Computed values

H:Si(001)-2×1, band of the bend of SnH bonded to three Si (2 modes per cell) at the reacting site before the step H* + H* → H2(g) (at neighbouring atoms of two dimers in one row (Si-H and Sn-H)), cell area 2.4 nm² by r²SCAN+rVV10 → harmonic wavenumber of the band's lowest mode 453 cm-1, harmonic wavenumber of the band's highest mode 459 cm-1
planar-constrained hexagonal h-AlN with 8.33% of the cations replaced by Sr and 8.33% by Si, fully relaxed, single Al40Sr4Si4N48 SQS by r²SCAN (remark: not checked against measurements) → lattice constant a 3.366 Å, lattice constant c 4.259 Å
the reaction CH3CHNCH3* → CH3CNCH3* + H* on Al/Cu-terminated θ-CuAl2(101) by harmonic transition-state theory on optB88-vdW//rev-vdW-DF2 (remark: the same calculation in rev-vdW-DF2 missed its lab check on barriers) → log10 of the forward rate constant in s⁻¹ (200 °C) 5.3, log10 of the forward rate constant in s⁻¹ (300 °C) 6.8, log10 of the forward rate constant in s⁻¹ (400 °C) 7.9, log10 of the backward rate constant in s⁻¹ (300 °C, per site at unit coverages) 6.7, log10 of the reaction probability per collision from the gas (300 °C) -0.1
α-quartz silica, Zr on the Si site complexed with Hf on the Si site, charge -1, spin 1/2, about C1 symmetry, nucleus: Hf with 4 O at 1.92 to 1.95 Å, part of the defect, 3.06 Å from the atom with the most spin by r²SCAN on HSE06 geometries (remark: hardly checked against measurements for such a metal; a lower, rearranged state exists; the isotropic part lacks core polarization) → isotropic ¹⁷⁷Hf hyperfine coupling a 140 MHz, axial ¹⁷⁷Hf hyperfine coupling b (A∥ = a + 2b) 14.0 MHz
gallium antimonide (GaSb) [F-43m, cubic], primary knock-on gallium atom, primary knock-on atom with 4 bonds to Sb, given 24.8 eV of kinetic energy along [-1 0.15 0.55], 46° from head-on with a bonded neighbor, aimed 1.2 Å wide of the Sb atom 4.9 Å ahead, one 144-atom simulation at 0 K by r²SCAN molecular dynamics (remark: the atoms were still rearranging at a trajectory's end) → number of vacant Ga sites left 0.00, number of vacant Sb sites left 0.00, number of atoms left out of place (interstitial, shifted or on another element's site) 2, number of atoms that took a like atom's site 0.00, final distance of the struck atom from its site 0.0 Å
amorphous InGaZnO4 with 6.9 OH groups/nm², C atom (in C12H33HfN4; bonded to 2 H, N and C; one of 4 alike) of reacted Hf(NEtMe)4 (turned into C12H33HfN4 (with H from the slab, on Ga and O)), coverage 0.43 × 10¹⁴ cm⁻² by PBEsol ΔSCF on r²SCAN+rVV10 geometries (remark: its lab check passed, but had no case like this; one small patch, and a learned potential made the glass; the surface is metastable, as it has a lower form; other products may be lower) → core-level C 1s binding energy (from the vacuum level of the adsorbate-free surface, calibrated to one measured line) 290.31 eV
W(001)/o-Hf0.5Zr0.5O2/W(001) capacitor with an excess of 6.0 O/nm², O vacancy (1.4 Å outside the electrode's outer plane that the polarization points away from; nearest its centre are O at 0.1 Å, W at 2.1 Å and Hf at 2.1 Å) in a stack by PBEsol on r²SCAN geometries (remark: atoms' shifts narrowly missed their lab check; one small model of the interface; the stack has a lower, rebuilt form; atoms move off their sites; the defect has rebonded away from its first site) → initial-state O 1s binding-energy shift caused by the defect (one atom 3.5 Å from the defect's centre, the higher in value of 2 sorts there) 0.09 eV, initial-state O 1s binding-energy shift caused by the defect (one atom 3.7 Å from the defect's centre) -0.01 eV
SiH3N(CH3)2* → N(CH3)2* + SiH3* on NbSi2(10-12) with Si termination and a CH3O precoverage of 3.9 per nm², surface cell area 1.53 nm² by harmonic transition-state theory on r²SCAN+rVV10//rev-vdW-DF2 (remark: the same calculation in rev-vdW-DF2 missed its lab check on clean surfaces' barriers; an adsorbed state may be short-lived; only an estimate, as no saddle converged; may be too fast, as any rise to the separated fragments isn't counted; further bonds break past the saddle) → log10 of the forward rate constant in s⁻¹ (200 °C) 12.9, log10 of the forward rate constant in s⁻¹ (300 °C) 12.9, log10 of the forward rate constant in s⁻¹ (400 °C) 12.9